DFT results

Task: estimate the r2SCAN + Landauer transport result for Si substituting for Ni at the Σ9 (221)[1-10] symmetric tilt grain boundary in CsCl-type NiAl (1.35 solute atoms per nm²) (remark: this method missed its lab check on pure metals' clean boundaries; a lower structure may exist; may not be converged).
Answer: ΔRA relative to the clean boundary -0.080 fΩ m², resistance–area product (RA) 1.04 fΩ m², mean probability of electron backscattering at the interface 52.3 % and areal Landauer conductance 0.5051 ×10¹⁵ S/m²

Task: estimate the PBE0-D3(BJ) on r2SCAN+rVV10 geometries result for the reaction Si-O + H2O → Si-OH + H-O of one molecule with one Si-O bond in amorphous Y2Si2O7 (at one 1.62 Å bond picked for a low transition state, with the attacked Si bonded to 4 O, and the leaving O to 1 Si and 2 Y at angles of 94° and 126° to the bond) (remark: the same calculation in r2SCAN+rVV10 missed its lab check on reaction energies; a learned potential made the glass; other bonds change too; the search is unsure in glasses with a metal; the attacked bond doesn't fully break).
Answer: reaction energy ΔE referenced to the isolated molecule and the bare glass, negative if favorable 0.13 eV

Q: What does r2SCAN on r2SCAN+rVV10 geometries give for a surface Ga atom (bonded to 5 O; 2.7 Å below the adsorbate-free surface's top heavy atom) beside intact adsorbed AlCl3 on amorphous InGaZnO4 with 6.9 OH per nm² (coverage 0.86 per nm²) (remark: one small patch, and a learned potential made the glass; the surface is metastable, as it has a lower form; a bond of the surface opens)?
A: The ground-state Bader charge of Ga is 1.94 e and the Bader charge of Ga with the core hole (hole charge included) is 2.32 e.

Task: estimate the r2SCAN+rVV10 result for an unsupported 8-cation-layer Hf0.5Zr0.5O2 (011) slab cleaved from the monoclinic P21/c phase (Hf/Zr/Hf/Zr plane sequence, 3 substitutional NH on O sites per side per 38 Å² cell) (remark: not checked against measurements).
Answer: mean bond length of N bound to 4 cations (inside the film) 2.12 Å and mean Bader charge of N bound to 4 cations (inside the film) -1.64 e

Task: estimate the rev-vdW-DF2 result for a 5-layer stack of WS2 in AbA BcB CaC AbA CaC stacking (stacking listed bottom to top, anions in uppercase) (remark: not checked against measurements).
Answer: E_VBM − E_vac (top side) -5.347 eV and CBM energy referenced to the top-surface vacuum level -4.297 eV

Task: estimate the r2SCAN+rVV10 result for one Sn atom on free-standing monolayer 1T-SnS2 with two S vacancies, one in each face and as close as they can be (remark: this method missed its lab check).
Answer: binding energy at the most stable site, relative to the free atom (positive = bound) 3.56 eV, energy at the penetration transition state, referenced to the free atom -1.48 eV, energy at the most stable site relative to bulk Sn -0.17 eV, energy relative to bulk Sn at the transition state for passing through 1.91 eV, ΔE at the most stable site, relative to an adatom on the defect-free sheet -1.22 eV and relative energy of the pass-through transition state (zero: adatom on pristine sheet) 0.86 eV

Q: What does rev-vdW-DF2 give for the Langmuir–Hinshelwood reaction of TaCl5* with H* yielding TaCl4* and HCl* on N-terminated epsilon-TaN(10-11) (remark: this method missed its lab check; a much lower path may exist; probably too high; only an estimate, as no saddle converged; a reactant or product has no intact minimum)?
A: The ΔE‡ from the separately adsorbed reactants is 2.29 eV.

Task: estimate the rev-vdW-DF2 result for the reaction Ti(N(CH3)2)(Cp)* → Ti(Cp)* + N(CH3)2* on Si-terminated C54-TiSi2(111).
Answer: titanium-nitrogen distance in the activated complex (bond being broken) 2.83 Å, imaginary frequency of the transition state (magnitude, rigid slab) 54 cm-1, q_Bader(ads) at the TS 0.13 e and zero-point energy correction to the forward activation energy -0.02 eV

Q: What does r2SCAN with semicore states give for a Ga atom (bonded to 4 O at 1.81 to 1.92 Å) in amorphous Ga2O3 (defect-free, quenched sample 3) (remark: such values missed their lab check; a learned potential made the glass)?
A: The C_Q(⁷¹Ga) is -20.9 MHz.

Q: What does LAK on r2SCAN geometries give for an O atom (bonded to 3 Ga; 3.02 Å from the defect) at interstitial H (charge -1; as H on metal; nearest metals Ga at 1.6 Å, Zn at 1.8 Å, Ga at 3.0 Å, Ga at 3.3 Å and Zn at 3.4 Å) in amorphous multicomponent oxide with In, Ga and Zn cations in a mole ratio of 1:3:2 (remark: such values missed their lab check; a learned potential made the glass; usually not the lowest form at this charge)?
A: The ¹⁷O quadrupole coupling C_Q (eQV_zz/h) is 5.67 MHz.

Q: What does scalar-relativistic LDA give for a neutral Be atom interacting with a neutral Lu atom in vacuum (lowest-energy state found, with respect to the isolated atoms) (remark: not checked against measurements)?
A: The interaction energy at a separation of 0.15 Å is 8509.3 eV, the interaction energy at a separation of 0.2 Å is 4700.9 eV, the interaction energy at a separation of 0.25 Å is 2840.3 eV, the interaction energy at a separation of 0.3 Å is 1842.6 eV, the interaction energy at a separation of 0.35 Å is 1252.5 eV and the interaction energy at a separation of 0.4 Å is 874.6 eV.

Task: estimate the HSE06 on r2SCAN geometries result for SnO2:Mo (P42/mnm, 6.25% of the Sn sublattice, [Mo] = 1.7×10²¹ cm⁻³) (neutral dopants in a periodic supercell, undoped r2SCAN lattice parameters, without SOC) (remark: not checked against measurements).
Answer: theoretical host bandgap before doping 2.827 eV

Task: estimate the B3LYP-D4/C-PCM result for the second intermediate in the aqueous oxidation of the Si-As bond of Si(OH)3-AsH2 (a cluster model of arsenic-doped silicon) by H2O2 (3 further explicit waters, etchant at 1 mol/L, multistep oxidation; at this point: adduct).
Answer: Si–As distance to the leaving group 2.399 Å

Task: estimate the B2GP-PLYP-D3(BJ)//ωB97X-D3(BJ) result for gaseous RuH4 (name: ruthenium tetrahydride) (remark: not checked against measurements).
Answer: ionisation energy (vertical) 8.80 eV, adiabatic ionization energy (rearranged cation) 8.02 eV, E(neutral) − E(anion) with both at the neutral equilibrium geometry 0.26 eV, adiabatic electron affinity 0.66 eV and anion vertical electron detachment energy (VEDE) 2.04 eV

Task: estimate the ωB97M-V//ωB97X-D3(BJ) result for the gas-phase dissociation SiCl3(StBu)⁺ → SiCl3 + StBu⁺ (rearranged) (remark: not checked against measurements).
Answer: E_diss at 0 K 1.09 eV

Q: What does r2SCAN+rVV10 give for the etch step *Ti + *OH + HF(g) → *Ti-F + H2O(g) (HF turning OH into H2O, with its F going to Ti; once the site has reacted with 1 HF) on tetragonal SrTiO3(001) exposing a bare TiO2 surface plane (surface area of 1.21 nm² per cell) (remark: not checked against measurements)?
A: The initial-state adsorption energy E_ads (negative values indicate binding) is -1.02 eV, the reaction energy from the separated reactants to the separated products is -0.57 eV, the energy of the adsorbed products relative to the separated reactants, before desorption is -1.12 eV and the E_des of the gaseous product is 0.55 eV.

Task: estimate the r2SCAN+rVV10 result for the reaction [C6H6N]* + Ru(EtCp)2 → EtCp* + [C6H6N]Ru(EtCp) (Ru(EtCp)2 = bis(ethylcyclopentadienyl)ruthenium) at a full inhibitor layer of aniline (bound by aniline → C6H6N* + ½ H2; 4.5 per nm²) on clean TiN(100) (A = 1.78 nm² per cell) (remark: not checked against measurements; from a constrained structure, not a true saddle).
Answer: TS energy relative to separated reactants 6.27 eV and Ea from the adsorbed state 6.86 eV

Q: What does HSE06 on r2SCAN geometries give for an O atom (bonded to 3 In at 2.05 to 2.12 Å) in amorphous multicomponent oxide with In, Ga and Zn cations in a mole ratio of 4:2:3 (defect-free quenched configuration #3) (remark: such values missed their lab check; a learned potential made the glass)?
A: The ¹⁷O quadrupole coupling C_Q (eQV_zz/h) is 4.87 MHz.

Task: estimate the optB88-vdW//rev-vdW-DF2 result for the decomposition of surface-bound MoO2I2 to surface-bound MoOI2 and oxygen adatom on Mo(111) (remark: this method puts whole depositions too far uphill; a bond is so stretched that an adsorbate may be little more than its pieces).
Answer: reaction energy for separately adsorbed reactants and products 0.20 eV

Q: What does r2SCAN+rVV10//rev-vdW-DF2 give for the reaction 1/2 [IrCl3]2(g) + 1/2 (CH3)2NNH2(g) → Ir(s) + HCN(g) + 3 HCl(g) (remark: this method missed its lab check, putting depositions too far uphill)?
A: The ΔE_rxn (electronic) is -0.31 eV, the ΔrG at 200 °C, pi = 1 bar for every gas is -2.70 eV, the ΔrG at 300 °C, pi = 1 bar for every gas is -3.11 eV and the ΔrG at 400 °C, pi = 1 bar for every gas is -3.53 eV.

Task: estimate the ωB97M-V//PBE0-D3(BJ) result for the gas-phase reaction SiH2(OMe2) → SiH2 + Me2O (remark: not checked against measurements).
Answer: BDE at 298 K 85.0 kJ/mol, Gibbs energy change on reaction at 298 K and 1 bar 44 kJ/mol, Gibbs energy change on reaction at 500 K and 1 bar 16 kJ/mol and Gibbs energy change on reaction at 700 K and 1 bar -11 kJ/mol

Q: What does HSE06//r2SCAN+rVV10 give for the reaction S(surface) + 1/2 O2(g) → O(surface) + 1/2 S2(g) on O-substituted monolayer MoS2 with 8.6 S atoms per nm² replaced (surface area of 1.40 nm² per cell) (remark: not checked against measurements)?
A: The mean ΔE_rxn from zero up to this coverage is -0.07 eV.

Task: estimate the RPBE//rev-vdW-DF2 result for the decomposition of surface-bound CH3CH(CH3)NCHCNC(CH3)CH3 to surface-bound CH3CH(CH3)NCHCNC(CH2)CH3 and hydrogen adatom on Ni(111) (remark: not checked against measurements).
Answer: reaction energy for separately adsorbed reactants and products 0.59 eV

Task: estimate the r²SCAN result for the H_i-N_i complex in baddeleyite-type HfO2 (total spin moment of 1 μB in the +1 charge state and 0 μB in the 0 charge state, with a metastable structure in the +1 charge state) (remark: one charge is never the lowest (negative U); from an extrapolated curve; such barriers missed their lab check, and real ones can be far lower).
Answer: non-radiative electron-capture barrier by Marcus theory, starting from charge state +1 1.25 eV

Q: What does HSE06-D3(BJ) on r2SCAN+rVV10 geometries give for a bilayer of PtSSe (S-Pt-Se from the bottom) on H-MoTe2 in AbA CaB stacking (sites lettered from the bottom, anions in capitals, strained to a common lattice) (remark: not checked against measurements)?
A: The potential step ΔV (upper minus lower vacuum) is 584.3 mV.

Task: estimate the HSE06-D3(BJ)//r2SCAN+rVV10 result for the reaction BH3(g) → BH2* + H* (dissociative adsorption; BH2 goes to the Sn atom and H to the Ge atom) at the two atoms of one dimer (bare Ge and bare Sn) on 2×1-reconstructed Ge(001), otherwise H-terminated (A = 2.56 nm² per surface cell) (remark: not checked against measurements).
Answer: binding energy before reaction (negative if bound) -1.26 eV and energy change on going from the separated reactants to the product -1.45 eV

Q: What does rev-vdW-DF2 give for single Bi atom on freestanding pristine monolayer NbS2 in the 1H phase (remark: not checked against measurements)?
A: The energy barrier for passing through the monolayer from the landing site is 5.19 eV.

Task: estimate the harmonic transition-state theory on optB88-vdW//rev-vdW-DF2 result for Ti(N(CH3)2)Cl2* → TiCl2* + N(CH3)2* on the Al-terminated γ-TiAl(110) surface (remark: the same calculation in rev-vdW-DF2 missed its lab check on barriers).
Answer: log₁₀ of the forward rate constant kf (s⁻¹) at 200 °C 3.2, log₁₀ of the forward rate constant kf (s⁻¹) at 300 °C 4.9, log₁₀ of the forward rate constant kf (s⁻¹) at 400 °C 6.1 and log10 of the reverse rate constant in s⁻¹ at 300 °C, per site at unit coverages 7.7

Q: What does PW6B95-D3(BJ)//ωB97X-D3(BJ) give for the pre-addition complex of RuOF4 with NH3 en route to Ru(NH2)(OH)F4 in the gas phase (singlet state) (remark: not checked against measurements)?
A: The H_rel (298 K, separated reactants as zero) is -86.8 kJ/mol.

Q: What does detailed balance with unit sticking on rev-vdW-DF2 give for TaI4 adsorbed on Si-terminated TaSi2(10-12) (remark: this method missed its lab check on binding energies)?
A: The log10 of the rate constant for desorption in s⁻¹ at 200 °C is -21.6, the log10 of the rate constant for desorption in s⁻¹ at 300 °C is -14.7 and the log10 of the rate constant for desorption in s⁻¹ at 400 °C is -9.9.

Q: What does rev-vdW-DF2 give for Zn_Co in FM Co(0001) (site depth 1.9 Å)?
A: The z(Zn) − z(top atoms of clean surface) is -1.96 Å, the shift of Zn from its lattice site is 0.02 Å, the shortest Zn–Co distance is 2.49 Å, the net Bader charge of Zn is 0.15 e, the change in the slab's magnetic moment is -2.5 μB and the largest shift in a host atom's position is 0.06 Å.

Task: estimate the ωB97M-V//ωB97X-D3(BJ) result for gaseous PhSH (name: benzenethiol).
Answer: C 2p character of the orbital vacated on vertical ionization 55 %, S 3p character of the orbital vacated on vertical ionization 43 % and RMS radius of the orbital vacated by vertical ionization 2.2 Å